reduced-density amorphous InGaZnO4 (ρ = 5.53 g cm⁻³), Ga atom (bonded to 4 O; 3.51 Å from the defect) at an O vacancy (charge +2; the missing O was bonded to 1 In and 2 Ga; nearest metals In at 2.3 Å, Ga at 2.5 Å, Zn at 2.9 Å, Ga at 3.1 Å and Ga at 3.5 Å)
functional: LAK on r2SCAN geometries
remark: such values missed their lab check; a learned potential made the glass
quadrupole interaction constant C_Q of the ⁷¹Ga nucleus: 12.2 MHz